We ran HSE06 on r²SCAN geometries on a Ga atom (neighbours O at 1.84, 1.85, 1.86 and 1.89 Å; nearest metal Zn at 3.18 Å; 4.83 Å from the defect) at an O vacancy (charge +1; the missing O was bonded to 1 Ga and 3 Zn; nearest metals Ga at 1.8 Å, Zn at 2.1 Å, Zn at 2.7 Å, Ga at 2.8 Å and Zn at 3.1 Å) in amorphous Ga-Zn oxide (Ga:Zn = 1:1) (remark: a learned potential made the glass; this form is never the stable one in HSE06) and found that its N$_{s}$↑ − N$_{s}$↓ in the atom's PAW sphere is 0.004 electrons, its atomic p spin population (PAW sphere) is 0.005 electrons and its d-orbital spin population in the atom's PAW sphere is 0.001 electrons.
We ran DFT-r2SCAN on an O atom (bonded to 2 Ga and 1 Zn; 3.83 Å from the defect) at interstitial H (charge +1; as a hydroxyl; nearest metals Ga at 2.4 Å, Ga at 2.5 Å, Zn at 2.9 Å, Zn at 3.1 Å and Ga at 3.2 Å) in low-density non-crystalline InGaZnO$_{4}$ (mass density 5.24 g/cm³) (remark: such values missed their lab check; a learned potential made the glass; the sign means little, as η is near 1) and found that its C_Q (e²qQ/h) of ¹⁷O is 4.43 MHz and its electric field gradient asymmetry parameter is 0.92.
We ran PBEsol (partly with r²SCAN force constants) + T-matrix and Boltzmann transport on Ti on Zn's site in wurtzite ZnO (P63mc) (charge +2, no free-carrier scattering, 1e20 defects/cm³) (remark: the same calculation in r2SCAN missed its lab check on dopants that give free carriers) and found that its mean rate of pure mass-difference scattering of phonons by defects at 1.5 THz is 0.070 ns⁻¹, its mean rate of pure mass-difference scattering of phonons by defects at 2 THz is 0.24 ns⁻¹, its mean rate of pure mass-difference scattering of phonons by defects at 3 THz is 3.1 ns⁻¹ and its mean rate of pure mass-difference scattering of phonons by defects at 4 THz is 6.8 ns⁻¹.
When an O atom (bonded to 2 In and 2 Zn; 3.71 Å from the defect) at interstitial H (charge -1; as a hydroxyl; nearest metals In at 2.3 Å, Zn at 2.4 Å, In at 2.5 Å, Zn at 2.5 Å and In at 2.7 Å) in amorphous In-Ga-Zn oxide (In:Ga:Zn = 4:1:1) is calculated with HSE06 on r²SCAN geometries (remark: such values missed their lab check; a learned potential made the glass; it may ionize in a larger cell; metals trap two of the electrons, and in HSE06 such forms are almost never as stable as charge +1; the sign means little, as η is near 1), the C_Q (e²qQ/h) of ¹⁷O is -1.73 MHz.
When cubic SiC (3C, F-43m) with 3.12% of the silicon atoms replaced by arsenic (1.5×10²¹ cm⁻³) (periodically repeated neutral dopants, lattice constants fixed at the undoped r2SCAN values, no SOC) is calculated with LAK on r²SCAN geometries (remark: not checked against measurements), the number of free electrons donated by each dopant atom is 1.
We ran DFT-PBEsol on Hf$_{0.5}$Zr$_{0.5}$O$_{2}$ + 6.25 at.% Sb (cation basis), orthorhombic Pbca, antipolar, with 1.56% of O sites empty to balance the dopant charge (cell and ions relaxed to zero stress, single Hf$_{15}$Zr$_{15}$Sb$_{2}$O$_{63}$ SQS cell) (remark: not checked against measurements) and found that its energy above the polar orthorhombic phase (Pca2_1) is -5.2 meV per formula unit.
We ran r²SCAN-D4//ωB97X-D3(BJ) on the InHCl⁻ + Cl dissociation channel of electron attachment to an isolated InHCl$_{2}$ molecule (remark: not checked against measurements) and found that its thermochemical threshold at 0 K is 1.78 eV.
When interstitial H (charge -1; 0.8 Å into the amorphous SiO2 from the interface; nearest its centre are H at 0.0 Å, Si at 1.5 Å and O at 2.2 Å) in a stack of monoclinic HfO2(001) on amorphous SiO2 is calculated with PBEsol on HSE06 geometries (remark: atoms' shifts narrowly missed their lab check; one small model of the interface), the initial-state shift in the 4f binding energy of one hafnium atom caused by the defect centered 3.3 Å away is -0.39 eV and the initial-state shift in the 2p binding energy of one silicon atom caused by the defect centered 3.5 Å away is -0.64 eV.
When thermal ALD of Ru on Ru(0001) using RuF₅ and SiH₄ (doses: 10 Pa for 2 s then 100 Pa for 10 s, with 5 s purges) is calculated with a mean-field microkinetic model on RPBE//rev-vdW-DF2 (worse than guessing on published processes) (remark: this model missed its lab check; some by-products' volatility is assumed; self-limited growth), the net number of Ru atoms deposited per unit area per cycle at 200 °C is 0.66 atoms/nm², the net number of Ru atoms deposited per unit area per cycle at 300 °C is 2.6 atoms/nm² and the net number of Ru atoms deposited per unit area per cycle at 400 °C is 3.7 atoms/nm².
We ran DFT-PBEsol on migration of the $\mathrm{W_{Hf}}$–$\mathrm{Va_{Hf}}$ pair in o-hafnium dioxide (Pca2$_{1}$) (path: the lowest for long-range travel along one line, charge -2) (remark: not checked against measurements) and found that its activation energy for migration is 2.76 eV.
When gaseous Si(nBu)F3 (name: butyltrifluorosilane) is calculated with B2GP-PLYP-D3(BJ)//ωB97X-D3(BJ) (remark: not checked against measurements; the ion is at best metastable), the vertical detachment energy of the anion is 1.63 eV.
When bis(ethylcyclopentadienyl)ruthenium adsorbed on a full inhibitor layer of butyltrihydroxysilane (bound by Si(nBu)(OH)3 → SiC4H11O3* + ½ H2; 5.6 per nm²), less one molecule per cell, on bare TiN(100) (1.78 nm² cell, gas at 10 Pa) is calculated with transition-state theory on rev-vdW-DF2//r²SCAN+rVV10 (remark: not checked against measurements; with estimated vibrations), the log10(equilibrium coverage) of the molecularly adsorbed species at 250 °C, as a fraction of sites and with reactions neglected is -9.5.
When an O atom (bonded to 1 In and 3 Zn at 1.95 to 2.22 Å) in amorphous InZnO_x (In/Zn = 1/5) (quenched sample no. 2, free of defects) is calculated with LAK on r²SCAN geometries (remark: such values missed their lab check; a learned potential made the glass), the C_Q (e²qQ/h) of ¹⁷O is 2.03 MHz.
When polar Pca2₁ HfO$_{2}$ containing Sr on 3.12% of cation sites together with compensating O-site vacancies on 1.56% of O sites ((001)-oriented film at -1% biaxial strain, single Hf$_{31}$SrO$_{63}$ special quasirandom structure) is calculated with r²SCAN+rVV10, the average effective coordination number of Sr is 6.2, the mean bond length around Sr is 2.426 Å, the average effective coordination number of Hf is 6.7, the mean bond length around Hf is 2.121 Å, the average effective coordination number of O is 3.4 and the mean bond length around O is 2.121 Å.
We ran HSE06 on r²SCAN geometries on an O atom (bonded to 1 In and 2 Ga; 3.64 Å from the defect) at interstitial H (charge +1; as a hydroxyl; nearest metals In at 2.7 Å, In at 2.7 Å, In at 2.7 Å, Ga at 3.0 Å and In at 3.3 Å) in amorphous InGaO_x (In/Ga = 1/1) (remark: such values missed their lab check; a learned potential made the glass) and found that its C_Q (e²qQ/h) of ¹⁷O is 5.69 MHz.
We ran LAK on r²SCAN geometries on an H atom (of a hydroxyl; nearest O at 0.973 and 2.33 Å; its O has Zn at 1.98 Å (which has 4 O), Zn at 2.12 Å (4 O), In at 2.57 Å (6 O)) at interstitial H (charge -1; as a hydroxyl; nearest metals Zn at 2.5 Å, Zn at 2.5 Å, Zn at 2.7 Å, In at 2.9 Å and Zn at 3.1 Å) in amorphous InZnO_x (In/Zn = 1/2) (remark: such values missed their lab check, which had only other elements; a learned potential made the glass; it may ionize in a larger cell; metals trap two of the electrons, and in HSE06 such forms are almost never as stable as charge +1; includes a lasting rearrangement of the glass) and found that its quadrupolar coupling C_Q(²H) is 0.281 MHz and its electric field gradient asymmetry parameter is 0.03.
We ran optB88-vdW//r²SCAN+rVV10 on the reaction O-H* + Ru(EtCp)2 → O-Ru(EtCp)* + EtCpH (Ru(EtCp)2 = bis(ethylcyclopentadienyl)ruthenium) at a full inhibitor layer of ethanol (bound by EtOH + OH* → C2H5O* + H2O; 4.7 per nm²), less one molecule per cell, on amorphous Ta$_{2}$O$_{5}$ film surface with an areal OH density of 4.7/nm² (1.27 nm² surface unit cell) (remark: not checked against measurements; from a constrained structure, not a true saddle; one patch of a glass that a learned potential made; the slab has a lower form) and found that its TS energy relative to separated reactants is 0.59 eV, its activation barrier from the adsorbed state is 1.65 eV and its increase in TS energy caused by the inhibitor, relative to the uninhibited surface, each at its best site is 0.75 eV.
We ran HSE06 on r²SCAN geometries on an O vacancy (charge +1; the missing O was bonded to 4 In; nearest metals In at 1.9 Å, In at 2.2 Å, In at 2.3 Å, In at 2.6 Å and In at 3.6 Å) in amorphous In2O3 (remark: not checked against measurements; a learned potential made the glass; it may ionize in a larger cell; this form is never the stable one in HSE06) and found that its root-mean-square width of the entire electron spin resonance spectrum arising from indium, gallium and hydrogen hyperfine interactions is 243.3 mT, its standard deviation of the full EPR spectrum due to In, Ga and H hyperfine splittings excluding the largest-contributing nucleus is 89.7 mT and its spin PR (fraction of the ~180-atom supercell) is 0.060.
We ran harmonic transition-state theory on r²SCAN+rVV10//rev-vdW-DF2 on loss of one H atom from adsorbed SiH$_{2}$I$_{2}$ to the surface, forming SiHI$_{2}$* and H*, on Si-terminated Mo$_{3}$Si(110) (remark: the same calculation in rev-vdW-DF2 missed its lab check on barriers; it probably has a faster way to split) and found that its log10 of the forward rate constant in s⁻¹ at 200 °C is 12.0, its log10 of the forward rate constant in s⁻¹ at 300 °C is 12.2, its log10 of the forward rate constant in s⁻¹ at 400 °C is 12.4, its common logarithm of the rate constant of the back reaction in s⁻¹ per site, at 300 °C and unit coverages is 11.4 and its log10 of the reactive sticking coefficient at 300 °C is 0.0.
When an isolated neutral As–Xe atom pair (projectile: As, target: Xe at rest, energy: lab frame, scattering: classical, potential: repulsive part, state: lowest found) is calculated with scalar-relativistic r²SCAN (remark: not checked against measurements), the S$_{n}$(E = 157 eV) is 380 eV Å², the S$_{n}$(E = 471 eV) is 695 eV Å², the S$_{n}$(E = 1571 eV) is 1270 eV Å² and the S$_{n}$(E = 4712 eV) is 1990 eV Å².
When the band of the rock of CH3 bonded to Si (mixed with the wag of SiH2 bonded to C and Ge; 2 modes per cell) at the reacting site after the step SiH3CH3(g) → SiH2CH3* + H* (at the two atoms of one dimer (bare Si and bare Ge)) on bare Si(001) slab with the (2×1) reconstruction (2.4 nm² supercell) is calculated with r²SCAN+rVV10 (remark: the product may have lower forms), the minimum harmonic wavenumber among the band's modes is 855 cm⁻¹, the highest harmonic frequency in the band is 883 cm⁻¹, the harmonic wavenumber for polarization perpendicular to the surface is 855 cm⁻¹ and the ω$_{harm}$ (E ∥ surface) is 860 cm⁻¹.
When As on Ga's site in wurtzite GaN (P63mc) (net spin 1 μB at charge +1 and 0 μB at charge 0) is calculated with DFT-HSE06 (remark: one charge is never the lowest (negative U)), the configuration-coordinate difference ΔQ between the q = +1 and q = 0 equilibrium geometries is 3.46 amu^½ Å and the largest single-atom relaxation between charge states +1 and 0 is 0.61 Å.
We ran a mean-field microkinetic model on r²SCAN+rVV10//rev-vdW-DF2 (worse than guessing on published processes) on a three-step thermal ALD process for CoAl on the Al/Co-terminated (110) surface of CoAl with Co(Me-amd)2, AlI$_{3}$ and H$_{2}$ dosed in that order (doses: 10 Pa for 2 s then 100 Pa for 10 s then 100 Pa for 10 s, with 5 s purges, Me-amd: N,N'-dimethylacetamidinate) (remark: this model missed its lab check; the model has no sink for the precursor's carbon, so any that stays limits growth; the precursor may be bound too weakly, as this method favours another spin; the slab's lower magnetic state isn't used; no growth of CoAl, with solid AlN favoured; that may be false, as this functional puts deposition too far uphill) and found that its net number of Al atoms deposited per unit area per cycle at 100 °C is 0.00 atoms/nm² and its net number of Co atoms deposited per unit area per cycle at 100 °C is 0.00 atoms/nm².
We ran r²SCAN on HSE06 geometries on a carbon vacancy ($\mathrm{Va_{C}}$) in cubic carbon (Fd$\bar{3}$m) (charge -2, spin 1, about C3v symmetry, nucleus: C with 4 C at 1.53 to 1.55 Å, 2.44 Å from the atom with the most spin, mean of 3 alike) (remark: in a test radical the isotropic part was over 25% off the all-electron value) and found that its isotropic ¹³C hyperfine coupling constant is 15.2 MHz and its anisotropic ¹³C HFC A$_{aniso}$ (A∥ = A$_{iso}$ + 2A_aniso) is 1.86 MHz.
We ran DFT-PBEsol on adsorbed Pd cluster of size n = 3 on Ta(110) (lowest-energy structure found, unreacted with the surface) (remark: the same calculation in r2SCAN+rVV10 missed its lab check) and found that its average adatom–adatom binding energy per atom of the cluster, isolated-adatom reference (positive = attractive) is 0.05 eV, its adatom detachment energy (one atom, final state an isolated adatom) is 0.11 eV, its energy per metal atom referenced to the bulk phase of the metal is -0.98 eV and its mean adsorption energy per atom relative to free atoms (positive = exothermic) is 5.42 eV.
We ran PBEsol + Boltzmann transport with a constant mean free path on orthorhombic Sc$_{3}$Ni$_{4}$Ge$_{4}$ (Immm) (r2SCAN-relaxed structure, a < b < c) (remark: the same calculation in r2SCAN missed its lab check) and found that its n$_{H}$(295 K) from the magnitude of the mean Hall coefficient is 5.50 ×10²² cm⁻³ and its Hall mobility at 295 K divided by the mean free path in nm is 0.530 cm2/V·s.
We ran PBEsol on HSE06 geometries on chromium incorporated on the aluminum sublattice ($\mathrm{Cr_{Al}}$) in alpha-aluminium oxide (charge 0, spin 3/2, about C3 symmetry, nucleus: O with 3 Al at 1.84 to 1.96 Å and 1 Cr at 1.94 Å, 1.94 Å from the atom with the most spin, mean of 3 alike) and found that its isotropic ¹⁷O hyperfine constant A$_{iso}$ is 2.23 MHz, its ¹⁷O axial hyperfine parameter b with A∥ = a + 2b is 1.75 MHz, its quadrupolar coupling constant χ of oxygen-17 is 2.32 MHz and its ∫(ρ↑ − ρ↓) dV over the atom's Voronoi cell is 0.045 electrons.
We ran harmonic transition-state theory on RPBE//rev-vdW-DF2 on the elementary step SiH$_{3}$OCH(CH$_{3}$)$_{2}$* + * → SiH$_{2}$OCH(CH$_{3}$)$_{2}$* + H* on C54-TiSi$_{2}$(111) with Si termination (remark: the reactant is unbound in this method, so this means little) and found that its log10 of the forward rate constant in s⁻¹ at 200 °C is 11.2, its log10 of the forward rate constant in s⁻¹ at 300 °C is 11.4 and its log10 of the forward rate constant in s⁻¹ at 400 °C is 11.6.
We ran r²SCAN+rVV10 on single Y atom on suspended monolayer h-BN with a six-atom nanopore (one ring missing), 6 rim atoms each saturated by one H (adatom binding site, substrate supercell of 72 atoms) and found that its energy of the highest occupied state referenced to the atom-side vacuum level is -3.36 eV and its bottom empty electronic level, measured from the vacuum level on the side where the atom sits is -2.11 eV.
When Be on In's site in zinc-blende InAs (F-43m) (in the growth that favours it most, with chemical potentials relative to the elements of -0.11 eV for Be and -0.42 eV for In) is calculated with r²SCAN+rVV10 with HSE06 band edges + a hydrogenic model with r²SCAN's band mass (remark: not checked against measurements), the E$_{form}$ at the VBM (q = 0) is 0.80 eV.
We ran DFT-r2SCAN on the Σ11 (113)[1-10] symmetric tilt grain boundary in fcc Al and found that its smallest distance between two Al atoms is 2.67 Å.
We ran PBE0-D3(BJ)//ωB97X-D3(BJ) on the gas-phase dissociative ionization e⁻ + In(CH2SiMe3)Cl2 → InCl2 + CH2SiMe3⁺ (rearranged) + 2 e⁻ (remark: not checked against measurements) and found that its thermochemical threshold at 0 K is 9.05 eV.